Calculated properties

Task: estimate the MACE-MPA-0 (machine-learned potential) result for CaIn2 (space group P6_3/mmc) (-1.2% biaxial strain in the (0001) plane).
Answer: energy relative to the unstrained cell 2.237 meV/atom and mean in-plane stress, positive in tension -1.136 GPa

Task: estimate the GFN1-xTB (tight binding) result for Bi8Te9 (space group R-3m) (+1% biaxial strain in the (0001) plane).
Answer: energy relative to the unstrained cell 0.917 meV/atom and mean in-plane stress, positive in tension 0.487 GPa

Task: estimate the PET-OMAD-S (machine-learned potential) result for SnSiO4 (space group Cmmm) (+2.4% biaxial strain in the (001) plane).
Answer: energy relative to the unstrained cell 13.70 meV/atom and mean in-plane stress, positive in tension 8.763 GPa

Task: estimate the MACE-MPA-0 (machine-learned potential) result for C40 NbSi2 (-3.6% biaxial strain in the (0001) plane).
Answer: energy relative to the unstrained cell 50.55 meV/atom and mean in-plane stress, positive in tension -16.57 GPa

Q: What does DFT-PBE give for L10 CuNi (space group P4/mmm) (+3% uniaxial strain along [100], other dimensions held)?
A: The energy relative to the unstrained cell is 7.986 meV/atom and the uniaxial stress, positive in tension is 6.694 GPa.

Task: estimate the MACE-MPA-0 (machine-learned potential) result for ThB6 (space group Pm-3m) (+0.8% biaxial strain in the (001) plane).
Answer: energy relative to the unstrained cell 1.818 meV/atom and mean in-plane stress, positive in tension 3.623 GPa

Task: estimate the PBE+rVV10L result for a 2D sheet of BiInSe3 (+3% biaxial strain in its plane).
Answer: energy relative to the unstrained cell 13.45 meV/atom and mean in-plane stress, positive in tension 2.373 N/m

Q: What does DFT (LDA) give for CuAu-ordered GaAlAs2 (space group P-4m2) (+2% uniaxial strain along [001], other dimensions held)?
A: The energy relative to the unstrained cell is 2.987 meV/atom and the uniaxial stress, positive in tension is 2.228 GPa.

Q: What does SevenNet-l3i5 (machine-learned potential) give for In2AlGaMg2O8 (space group Pm) (+2% uniaxial strain along [001])?
A: The energy relative to the unstrained cell is 2.405 meV/atom and the uniaxial stress, positive in tension is 3.278 GPa.

Q: What does PET-OMAD-S (machine-learned potential) give for Fe2Si5 (space group P4/mmm) (+1.5% biaxial strain in the (001) plane)?
A: The energy relative to the unstrained cell is 6.079 meV/atom and the mean in-plane stress, positive in tension is 4.901 GPa.

Task: estimate the SevenNet-l3i5 (machine-learned potential) result for Co3PdSi4 (space group R3) (+0.5% uniaxial strain along [0001]).
Answer: energy relative to the unstrained cell 0.132 meV/atom and uniaxial stress, positive in tension 0.717 GPa

Task: estimate the DFT-PBEsol result for zinc-blende CdTe (space group F-43m) (-1% uniaxial strain along [111]).
Answer: energy relative to the unstrained cell 0.640 meV/atom and uniaxial stress, positive in tension -0.502 GPa

Q: What does CHGNet 0.3.0+D3(BJ) (machine-learned potential) give for InB3P4 (space group P-43m) (+2.4% uniaxial strain along [111], other dimensions held)?
A: The energy relative to the unstrained cell is 3.767 meV/atom and the uniaxial stress, positive in tension is 3.578 GPa.

Q: What does DFT-PBE give for a 2D sheet of ScTeCl (+3% biaxial strain in its plane)?
A: The energy relative to the unstrained cell is 10.97 meV/atom and the mean in-plane stress, positive in tension is 1.285 N/m.

Q: What does PET-OMAD-S (machine-learned potential) give for tetragonal LiInO2 (+2.4% biaxial strain in the (001) plane, other dimensions held)?
A: The energy relative to the unstrained cell is 11.83 meV/atom and the mean in-plane stress, positive in tension is 6.662 GPa.

Q: What does SevenNet-0 (machine-learned potential) give for EuFe2PAs (space group I4mm) (-2.4% uniaxial strain along [100])?
A: The energy relative to the unstrained cell is 2.876 meV/atom and the uniaxial stress, positive in tension is -2.288 GPa.